Calculated properties

When Cm2H4Se (R-3m) is calculated with r2SCAN, the distance to the next valence band of its spin is 1.47 eV. When Ra2CmO4 (Pbam) is calculated with r2SCAN, the distance to the next valence band of its spin is 0.00 eV. We ran r2SCAN+U on Fr2NaVF6 (C2/m) and found that its distance to the next valence band of its spin is 0.02 eV. We ran r2SCAN+rVV10 on CuPdCl4 (P-1) and found that its distance to the next valence band of its spin is 0.00 eV. We ran r2SCAN+rVV10 on Rb4EuI6 (R-3c) and found that its distance to the next valence band of its spin is 0.00 eV and its distance to the valence top of the other spin is 2.83 eV. When RbMnSbI6 (P312) is calculated with r2SCAN+U+rVV10, the distance to the next valence band of its spin is 0.00 eV. We ran r2SCAN+U on Sr2Fe(PO4)3 (C2/c) and found that its distance to the next valence band of its spin is 0.00 eV. When CaFeSbO5 (C2/c) is calculated with r2SCAN+U, the distance to the next valence band of its spin is 0.04 eV.